Hacac adsorbed on Al/Ru-terminated RuAl(110), Hacac: acetylacetone (enol) | detailed balance with unit sticking on optB88-vdW//rev-vdW-DF2 (remark: the same calculation in rev-vdW-DF2 missed its lab check on binding energies) | log10 of the desorption rate constant in s⁻¹ (200 °C) 1.3 | log10 of the desorption rate constant in s⁻¹ (300 °C) 4.5 | log10 of the desorption rate constant in s⁻¹ (400 °C) 6.7
CH$_3$CH(CH$_3$)NCHCHNC(CH$_2$)CH$_3$ adsorbed on the Al-terminated NiAl(100) surface | detailed balance with unit sticking on rev-vdW-DF2 (remark: this method missed its lab check on binding energies) | log10 of the desorption rate constant in s⁻¹ (200 °C) -31.9 | log10 of the desorption rate constant in s⁻¹ (300 °C) -22.6 | log10 of the desorption rate constant in s⁻¹ (400 °C) -16.1
Hdmap adsorbed on Al/Cu-terminated η2-CuAl(001) (axes b < c < a), Hdmap: 1-dimethylamino-2-propanol | detailed balance with unit sticking on rev-vdW-DF2 (remark: this method missed its lab check on binding energies) | log10 of the desorption rate constant in s⁻¹ (200 °C) 3.4 | log10 of the desorption rate constant in s⁻¹ (300 °C) 6.0 | log10 of the desorption rate constant in s⁻¹ (400 °C) 7.8